Q: What does r2SCAN meta-GGA give for arsenic on the aluminum site (As_Al) in monoclinic Al3 N4 Y1 (Cm, monoclinic) (chemically ordered alloy, 2a site, 4 N neighbors, mean bond length 1.96 Å)?
A: The shortest As–N separation, defect charge -3 is 2.01 Å and the magnitude of the As displacement from its lattice site for defect charge -3 is 0.74 Å.

Q: What does LDA on r2SCAN+rVV10 geometries give for a free-standing (110) film of 6 cation layers cut from tetragonal (P42/nmc) ZrO2 (indexed on a 3.6 × 3.6 × 5.2 Å cell, at -3% biaxial strain, bare) (remark: not checked against measurements; it may have no barrier to the lower form; only metastable)?
A: The surface energy γ (mean of both faces, relative to the equally strained crystal) is 2.0 J/m², the relative energy (unstrained monoclinic P21/c bulk taken as zero) is 586.2 meV per cation and the absolute vacuum-level difference between the two surfaces is 0.00 eV.

Q: What does r2SCAN meta-GGA give for the Σ51 (551)[1-10] symmetric tilt grain boundary in CsCl-type NiAl (remark: may depend on the cell's size)?
A: The nearest-neighbor Al-Al distance (shortest) is 2.48 Å, the minimum Al–Ni separation is 2.29 Å and the nearest-neighbor Ni-Ni distance (shortest) is 2.31 Å.

Task: estimate the HSE06 on r2SCAN geometries result for an O atom (bonded to 3 Ga at 1.87 to 1.96 Å) in Ga₂O₃ (amorphous) (no defects, quench #2) (remark: such values missed their lab check; a learned potential made the glass).
Answer: C_Q(¹⁷O) 5.66 MHz

Q: What does r2SCAN meta-GGA give for amorphous indium gallium zinc oxide with In:Ga:Zn = 4:1:1 (remark: a learned potential made the glass)?
A: The population of 3-fold O sites as a share of all O is 37 %, the population of 4-fold O sites as a share of all O is 62 % and the population of 5-fold O sites as a share of all O is 1 %.

Q: What does transition-state theory on rev-vdW-DF2//r2SCAN+rVV10 give for the reaction O-H* + HfCl4 → O-HfCl3* + HCl on hydroxylated monoclinic HfO₂(-111) surface with 2.3 terminal and 2.3 bridging OH groups per nm² (A = 1.31 nm², P = 10 Pa) (remark: this method missed its lab check on sticking probabilities; the saddle may be that of another motion; with estimated vibrations)?
A: The Arrhenius activation energy of the reaction from the adsorbed state at 250 °C is 0.48 eV, the log10 of the rate constant from the adsorbed state in s⁻¹ at 250 °C is 7.7, the lg(k_rev/s⁻¹), T = 250 °C is 12.7 and the log10 of the reactive sticking probability at 250 °C is 0.0.

Task: estimate the HSE06 ΔSCF on r2SCAN geometries result for a fluorine–oxygen defect pair (F_O–O_N) in orthorhombic disilicon dinitride oxide (Cmc2₁, orthorhombic) (charge -2, atom: Si with 1 O at 1.76 Å, 1 F at 1.81 Å, 2 N at 1.94 to 1.97 Å and 2 Si at 2.38 to 2.40 Å, 1.2 Å from the defect) (remark: such values missed their lab check; the frozen core may make Si's shifts 10 to 20% too large).
Answer: EB(Si 2p) − EB(Si 2p, perfect crystal) -2.33 eV

Q: What does LAK + Landauer transport give for the (11-22) boundary between twin-related grains of WC-type TaN (remark: the same calculation in r2SCAN missed its lab check on pure metals' clean boundaries; sensitive to the cell, as the crystal has few channels)?
A: The resistance–area product (RA) is 66.2 fΩ m², the 1 − T̄ (T̄ = mean electron transmission probability) is 61.5 % and the Landauer conductance per unit area is 0.009293 ×10¹⁵ S/m².

Task: estimate the r2SCAN+rVV10 result for I41/amd TiO₂ (anatase) as a freestanding (101) slab 4 cation layers thick (2×1 slab model with a 39 Å² cross section, 2 HCl added to each of its two faces) (remark: not checked against measurements).
Answer: surface energy γ (mean of both faces, relative to the crystal and free HCl at 0 K) -0.2 J/m² and adsorption energy per HCl relative to the bare film (negative if favorable) -1.317 eV

Q: What does r2SCAN+rVV10//rev-vdW-DF2 give for the elementary step SiFI₃* + * → SiFI₂* + I* on CoSi₂(111) with Si termination (remark: the same calculation in rev-vdW-DF2 missed its lab check)?
A: The Ea from the adsorbed reactant is 0.63 eV and the transition-state energy referenced to the vapour-phase reactant is -0.03 eV.

Q: What does r2SCAN+rVV10 give for aniline adsorbed on hydroxylated hexagonal La2O3(0001), with 10.0 OH per nm² (molecularly adsorbed at 0.83 per nm²) (remark: one of several forms of this termination; the surface is metastable, as it has a lower form; a bond of the surface opens)?
A: The min. d(N–La), adsorbate N to surface La is 2.85 Å, the minimum H-bond length, adsorbate N-H···O (H···acceptor distance) is 1.85 Å, the largest change in N-H bond length on adsorption is 0.026 Å and the largest change in C-N bond length on adsorption is -0.014 Å.

Q: What does PBEsol on HSE06 geometries give for the mean line of the regular O atoms inside the amorphous SiO2 in a stack of SiO₂ layer on the (111) surface of silicon (remark: one small model of the interface)?
A: The RMS deviation of per-atom initial-state O 1s shifts from their mean is 0.13 eV.

Q: What does ωB97M-V/SMD//B3LYP-D4 give for the first transition state in the aqueous cleavage of the Si-O bond of Si(OH)3-OSiH3 (a cluster model of SiO2) by acid hydrolysis with H3O⁺ (3 further explicit waters, etchant at 1 mol/L, associative path; at this point: Si-O forms and H transfer)?
A: The Si-O Wiberg bond order (bond to the leaving group) is 0.47, the partial charge on the central Si from IAO population analysis is 1.89 e, the leaving-oxygen IAO charge is -0.88 e and the Wiberg index for the partially formed Si-O bond is 0.34.

Q: What does RPBE on r2SCAN+rVV10 geometries give for a shorted KNbO₃ FeCAP (P4mm phase, (001) orientation) with MoO₂-terminated SrMoO₃(001) on both sides (17 cation layers, KO-terminated, cubic perovskite SrMoO₃ strained to match the film, abrupt interfaces, single domain) (remark: the same calculation in HSE06 missed its lab check; sensitive to the k-mesh; carriers spilled into the film in r2SCAN+rVV10, so barriers and fields reflect a pinned band edge, not the interface)?
A: The conduction-band offset from the electrode Fermi level (P away from the interface) is -0.01 eV, the EC − EF at the interface that the polarisation points towards is -0.44 eV, the hole Schottky barrier height with polarization pointing away from the interface is 1.65 eV and the EF − EV at the interface that the polarisation points towards is 2.08 eV.

Task: estimate the r2SCAN+rVV10//rev-vdW-DF2 result for cyclo[C(C)CCHCHCH](ads) → CCHCHCHCC(ads) on Ir(111) (remark: not checked against measurements).
Answer: reaction energy with each species adsorbed separately -0.30 eV

Task: estimate the RPBE//rev-vdW-DF2 result for the step in which adsorbed C₂H₅ and adsorbed O react to give adsorbed C₂H₄ and adsorbed OH on Mo(111) (remark: not checked against measurements).
Answer: reaction energy with each species adsorbed separately 0.10 eV

Task: estimate the r2SCAN ΔSCF on r2SCAN+rVV10 geometries result for a Cl atom (bonded to Si of the surface; one of 2 alike) of reacted TaCl5 (split into Cl3Ta (on Ni and Si) and 2 × Cl (on Si)) on clean NiSi(010) surface (indexed in Pnma with b as the shortest axis) (adsorption density 0.89 nm⁻²) (remark: its lab check passed, but had no case like this; the thin slab distorts; the surface is metastable, as it has a lower form; other products may be lower).
Answer: binding energy of the Cl 2p3/2 photoemission line (zero at the Fermi level, calibrated using one measured line) 198.61 eV

Q: What does scalar-relativistic r2SCAN give for a pair of neutral Ne and Zn atoms in vacuum (most stable electronic state found)?
A: The E_HOMO at R = 0.15 Å is -2.51 eV, the E_HOMO at R = 0.2 Å is -2.92 eV, the E_HOMO at R = 0.25 Å is -3.07 eV, the E_HOMO at R = 0.3 Å is -4.92 eV, the E_HOMO at R = 0.35 Å is -4.57 eV and the E_HOMO at R = 0.4 Å is -4.18 eV.

Task: estimate the r2SCAN+rVV10 result for the reaction O-H* + HfI4 → O-HfI3* + HI at a full inhibitor layer of butylphosphonic acid (bound by BuPO3H2 + OH* → PC4H10O3* + H2O; 3.4 per nm²) on amorphous SiO2 with 4.1 OH per nm² (1.45 nm² cell) (remark: not checked against measurements; an unconfirmed saddle; one patch of a glass that a learned potential made; the slab has a lower form).
Answer: transition-state energy relative to the separated reactants 1.10 eV, activation energy from the adsorbed state 2.77 eV and change in transition-state energy due to the inhibitor (inhibited − uninhibited, most favorable site on each) 1.91 eV

Q: What does r2SCAN meta-GGA give for an O atom (bonded to 1 In, 1 Ga and 2 Zn at 2.01 to 2.26 Å) in a-InGaZnO (In:Ga:Zn = 1:3:6) (no defects, quench #2) (remark: such values missed their lab check; a learned potential made the glass)?
A: The C_Q(¹⁷O) is 2.43 MHz and the EFG asymmetry parameter η is 0.71.

Task: estimate the a collision-limit estimate on CCSD(T)//PBE0-D3(BJ) with Lindemann falloff result for the gas-phase reaction Al(CH3CH(CH2)CH3)2(CH3O) → Al(CH3CH(CH2)CH3)(CH3CHCH2)(CH3O) + CH3 (remark: not checked against measurements).
Answer: log10(k_max / s⁻¹) at 300 °C in 100 Pa N₂, with k_max an upper bound on the rate constant -10.8

Q: What does r2SCAN-D4//PBE0-D3(BJ) give for the gas-phase reaction Y(SiH3)3 → Y(SiH3)2 + SiH3 (remark: not checked against measurements)?
A: The reaction enthalpy for bond cleavage at 298 K is 219.4 kJ mol⁻¹.

Task: estimate the B2GP-PLYP-D3(BJ)//ωB97X-D3(BJ) result for the gas-phase ion-pair dissociation e⁻ + NH₂I → NHI⁺ + H⁻ + e⁻ (remark: not checked against measurements; a ground state's spin is unsure).
Answer: 0 K thermochemical limit for the reaction 12.98 eV

Q: What does RPBE on rescaled rev-vdW-DF2 geometries give for Ru in place of one Ni atom in the top plane of the Ni-terminated δ-Ni2Si(100) surface (axes b < a < c) (remark: the same calculation in rev-vdW-DF2 missed its lab check on pure metals)?
A: The energy change on moving the impurity to this site from an equivalent site 4.4 Å below the surface is 0.50 eV.